{"formula": "Na2O2 (disodium peroxide)", "sg": "I41/acd, tetragonal", "case": "(111) surface plane", "xc": "r2SCAN meta-GGA", "surface energy per unit area [J/m^2]": 0.5}
{"formula": "IrRuSbTeS2 (001)", "sg": "P21, monoclinic", "xc": "r²SCAN+rVV10", "surface energy per unit area [J/m^2]": 1.2}
{"formula": "CaSr2Li4Si2N6 (112)", "sg": "C2/m, monoclinic", "xc": "r2SCAN meta-GGA", "surface energy per unit area [J/m^2]": 0.9}
{"formula": "Al14In16ZnSiP32 (10-1)", "sg": "P1, triclinic", "xc": "r²SCAN+rVV10", "surface energy per unit area [J/m^2]": 1.0}
{"formula": "AlPmO3 (10-14)", "sg": "R-3c, rhombohedral", "xc": "r2SCAN meta-GGA", "surface energy per unit area [J/m^2]": 1.6}
{"formula": "SrBaLi2P2 (010)", "sg": "Pnnm, orthorhombic", "xc": "r2SCAN meta-GGA", "surface energy per unit area [J/m^2]": 0.6}
{"formula": "SnSi9 (11-1)", "sg": "Cc, monoclinic", "xc": "r2SCAN meta-GGA", "remark": "may be polar", "surface energy per unit area [J/m^2]": 1.5}
{"formula": "RuAl2", "sg": "P6222", "case": "(11-21) surface", "xc": "r2SCAN meta-GGA", "surface energy per unit area [J/m^2]": 2.1}
{"formula": "Sr4Ti3Nb2O15", "sg": "R-3m", "case": "(01-15) surface", "xc": "r2SCAN meta-GGA", "surface energy per unit area [J/m^2]": 1.1}
{"formula": "CdMgSr2As2Te (01-12)", "sg": "R3m, rhombohedral", "xc": "r²SCAN+rVV10", "surface energy per unit area [J/m^2]": 0.8}
{"formula": "cation-ordered orthorhombic zinc titanium nitride (110)", "xc": "r2SCAN meta-GGA", "surface energy per unit area [J/m^2]": 1.7}
{"formula": "Al2SbP (211)", "sg": "I-42d, tetragonal", "xc": "r2SCAN meta-GGA", "surface energy per unit area [J/m^2]": 0.9}
{"formula": "Li7Co(O2)8", "sg": "C2/m", "case": "(010) surface", "xc": "r2SCAN meta-GGA", "surface energy per unit area [J/m^2]": 0.6}
{"formula": "chalcopyrite beryllium silicon nitride (110)", "xc": "r2SCAN meta-GGA", "surface energy per unit area [J/m^2]": 2.7}
{"formula": "Os2HfSc (110)", "sg": "Fm-3m, cubic", "xc": "r2SCAN meta-GGA", "surface energy per unit area [J/m^2]": 2.6}
{"formula": "Mn4Sr3NaO12 (10-10)", "sg": "P-3m1, trigonal", "xc": "r2SCAN meta-GGA", "surface energy per unit area [J/m^2]": 1.0}
{"formula": "Lu2Mn2B7C", "sg": "Pmc21", "case": "(121) surface", "xc": "r2SCAN meta-GGA", "surface energy per unit area [J/m^2]": 2.2}
{"formula": "trippkeite copper(II) metaarsenite (100)", "xc": "r²SCAN+U", "surface energy per unit area [J/m^2]": 0.2}
{"formula": "PdNb9S16", "sg": "P-3m1", "case": "(0001) surface", "xc": "r2SCAN meta-GGA", "surface energy per unit area [J/m^2]": 0.4}
{"formula": "Cu24Al7Sb", "sg": "Pm-3m", "case": "(211) surface", "xc": "r2SCAN meta-GGA", "surface energy per unit area [J/m^2]": 1.5}
{"formula": "TbYPt6", "sg": "Fm-3m", "case": "(331) surface", "xc": "r²SCAN+rVV10", "surface energy per unit area [J/m^2]": 2.3}
{"formula": "LaAlWO6", "sg": "P-31c", "case": "(11-24) surface", "xc": "r2SCAN meta-GGA", "surface energy per unit area [J/m^2]": 1.1}
{"formula": "Rh3Ir", "sg": "P63/mmc", "case": "(20-21) surface", "xc": "r2SCAN meta-GGA", "surface energy per unit area [J/m^2]": 2.4}
{"formula": "stannite ZnCu2SiTe4 (102)", "sg": "I-42m, tetragonal", "xc": "r2SCAN meta-GGA", "surface energy per unit area [J/m^2]": 0.4}